First-principles data

According to RPBE at r2SCAN's lattice, a vacancy–Al defect pair (V_La–Al_La) in A-type lanthanum oxide (charge -3, C1 but nearly Cs symmetry, local vibrational mode: the 3rd highest of 4) (remark: its lab check passed, but had no case like this) has a harmonic vibrational wavenumber of 617 1/cm.
According to HSE06 hybrid DFT, a Si–S defect pair (Si_Hf–S_O) in monoclinic hafnium oxide (P2₁/c) (q = -1, S = 1/2, 4-fold coordinated O site with a mean Hf–O distance of 2.20 Å, approximate C1 symmetry) (remark: this charge is never the stable one) has a net unpaired spin on all hafnium atoms combined of 0.18 electrons, a net unpaired spin on all oxygen atoms combined of 0.28 electrons, a net unpaired spin on all sulfur atoms combined of 0.14 electrons and a net unpaired spin on all silicon atoms combined of 0.40 electrons.
At the HSE06 (relaxed in HSE06) level, interstitial O in amorphous In-Ga oxide (In:Ga = 1:1) (at a site where it rests at charge 0 as a peroxide ion, with O bonded to Ga at 1.91 Å, In at 2.38 Å, and O bonded to In at 2.12 Å, In at 2.13 Å) (remark: a learned potential made the glass; not checked against measurements, and a related check on crystals missed; one site in one model) shows an effective correlation energy U of -0.77 eV.
At the r2SCAN+rVV10 on rescaled rev-vdW-DF2 geometries level, N migration toward the interior of ruthenium at its stepped (101̄5) surface (N coverage 9.9 nm⁻² (10 per cell), least strongly bound atom, lowest-energy adsorption site → lowest-energy subsurface site (depth ≤ 2.15 Å), others stay on the surface) (remark: not checked against measurements; metastable, as a structure with two adatoms bonded lies lower; the saddle leads to a state with another adatom moved) shows an overall activation energy (no ZPE) of 1.57 eV.
At the PBE0-D3(BJ)//ωB97X-D3(BJ) level, the gas-phase dissociative electron attachment e⁻ + Co(vtms)(CO)2(NO) → Co(vtms)(CO)2⁻ + NO (vtms: vinyltrimethylsilane) (remark: not checked against measurements; the double hybrid and the other functionals disagree) shows a thermodynamic energy threshold E_thr at 0 K of -0.14 eV.
At the HSE06 hybrid DFT level, C substituting for O, with H added, near the a-HfO₂/a-InGaZnO₄ interface (6.7 Å deep in a-InGaZnO₄, measured from interface 1) (remark: one site in one model; a metastable level; the passivant doesn't stay bonded at the defect; includes a wider rearrangement of the stack; an unsure charge correction; its depth differs with its charge; this method missed its lab check) shows a (+4/+3) charge transition level above the a-InGaZnO₄ VBM of 1.23 eV.
According to RPBE//rev-vdW-DF2, the reaction SiF2CH3* → SiFCH3* + F* on Co/Si-terminated CoSi2(110) (remark: not checked against measurements) has a ΔEr (each adsorbed species calculated separately) of 0.28 eV.
At the DFT (PBEsol) level, randomly distributed Ti_Al substitutional defects in NiAl (nickel monoaluminide) (Pm3̄m) (defect-to-lattice-site ratio 6.1:100, corresponding to 12% of the aluminum positions) shows a shortest Ti–Ti distance of 2.92 Å, a minimum Ti–Al nearest-neighbor distance of 2.84 Å, a minimum Ti–Ni nearest-neighbor distance of 2.46 Å, a shortest Al–Al distance of 2.82 Å, a minimum Al–Ni nearest-neighbor distance of 2.46 Å and a shortest Ni–Ni distance of 2.71 Å.
According to r2SCAN meta-GGA, an In atom (bonded to 5 O and 1 H; to 6 O without the defect; 2.25 Å from the defect) at an O vacancy holding two H (charge +2; as one H on metal and a hydroxyl; the missing O was bonded to 4 In; nearest metals In at 2.1 Å, In at 2.3 Å, In at 2.3 Å, In at 2.6 Å and Ga at 3.5 Å) in amorphous In-Ga-Zn oxide (In:Ga:Zn = 3:1:2) (remark: such values missed their lab check, which had only other elements; a learned potential made the glass) has a C_Q (e²qQ/h) of ¹¹⁵In of 133 MHz and an EFG tensor asymmetry of 0.42.
At the LAK on r2SCAN geometries level, a Ga atom (neighbours O at 1.86, 1.89, 2.02 and 2.21 Å; H at 1.59 Å; nearest metal Ga at 2.84 Å; 1.59 Å from the defect) at an O vacancy holding two H (charge 0; as two H on metals; the missing O was bonded to 2 Ga and 1 Zn; nearest metals Ga at 1.8 Å, Ga at 2.1 Å, Zn at 2.1 Å, Ga at 3.5 Å and Zn at 3.7 Å) in gallium zinc oxide (amorphous, 1 Ga per 1 Zn) (remark: such values missed their lab check; a learned potential made the glass; the sign means little, as η is near 1) shows a ⁷¹Ga QCC (C_Q) of 24.3 MHz and an EFG tensor asymmetry of 0.90.
At the r2SCAN meta-GGA level, an O atom (bonded to 1 In and 2 Ga; 2.74 Å from the defect) at an O vacancy with one H 2.2 Å away (charge -1; as H on metal; the missing O was bonded to 2 In and 2 Ga; the metals nearest to the vacant site are In at 1.5 Å, Zn at 1.7 Å, In at 2.3 Å, Ga at 2.8 Å and Ga at 3.7 Å) in non-crystalline In–Ga–Zn oxide with [In]:[Ga]:[Zn] = 4:2:3 (remark: not checked against measurements; a learned potential made the glass; metals trap two of the electrons, and in HSE06 such forms are almost never as stable as charge +1; without the cell's charged background, about 0.2 eV higher per unit of positive charge; with the core hole its sign may differ) shows a ΔEB(O 1s, initial state) with respect to the pristine-film O average of 0.45 eV and an O 1s binding energy shift without final-state effects, relative to the same atom in the absence of the defect of -0.04 eV.
According to r2SCAN meta-GGA, an O atom (bonded to 2 In and 2 Zn; 3.54 Å from the defect) at an O vacancy holding one H (charge -1; as H on metal; the missing O was bonded to 2 In and 1 Ga; nearest metals Ga at 1.6 Å, In at 1.7 Å, In at 2.4 Å, Zn at 3.3 Å and Zn at 3.7 Å) in non-crystalline In–Ga–Zn oxide with [In]:[Ga]:[Zn] = 5:1:6 (remark: not checked against measurements; a learned potential made the glass; it may ionize in a larger cell; metals trap two of the electrons, and in HSE06 such forms are almost never as stable as charge +1; without the cell's charged background, about 0.2 eV higher per unit of positive charge; with the core hole its sign may differ) has a ΔEB(O 1s, initial state) with respect to the pristine-film O average of 0.24 eV and an O 1s binding energy shift without final-state effects, relative to the same atom in the absence of the defect of -0.01 eV.
At the RPBE//r2SCAN+rVV10 level, the reaction Cr(CO)6 → Cr(CO)5* + CO (neutral ligand's displacement) on α-cristobalite SiO₂(101) with 4.9 Q3 silanols (single Si-OH) per nm² (in-plane supercell area 1.63 nm²) (remark: not checked against measurements) shows a transition-state energy relative to the adsorbed state of 1.71 eV, an energy of the transition state above the separated reactants of 1.99 eV, an Eb,rev referenced to the adsorbed products of 0.64 eV and an overall activation energy, largest rise from any state to a later one, with desorption included of 1.99 eV.
At the r2SCAN+rVV10 level, N-doped tetragonal (P42/nmc) HfO₂ with N on 3.12% of anion sites and charge-compensating O vacancies on 1.56% of O sites (lattice-matched to the (001) plane of the polar phase at -2% biaxial strain, in its own lowest-energy orientation, Hf₃₂O₆₁N₂ supercell) (remark: not checked against measurements; the tetragonal cell is distorted, and is tetragonal only on average) shows a mean high-frequency relative permittivity of 4.83.
According to B3LYP-D4/C-PCM, the aqueous cleavage of the Nb-N bond of NbO(OH)2-NHNbO(OH)2 (a cluster model of the oxidised surface of a nitride of Nb) by HF (3 further explicit waters, etchant at 1 mol/L, a path on which the metal first binds the new group) (remark: this method missed its lab check; the metal has fewer neighbors than in many solids, so may react far more easily than its film; the metal may hold too few waters; ωB97M-V's barriers on metals are below measured ones; forms with a further bridge, which can be much lower, were left out) has a G(top) − G(bottom) at 25 °C for the two points that set the ωB97M-V barrier of 26.0 kJ mol⁻¹.
According to HISS, missing O atom with N added, near the boundary of amorphous HfO₂ on amorphous SiO₂ (model 2) (0.3 Å deep in a-HfO₂, measured from interface 1) (remark: one site in one model; shallow levels aren't counted; the passivant doesn't stay bonded at the defect; includes a wider rearrangement of the stack; a more oxidized form may be more stable; its depth differs with its charge) has a q(EF = E_VBM), a-HfO₂ of 5 e and a thermodynamically stable charge state for EF at the a-HfO₂ CBM of -1 e.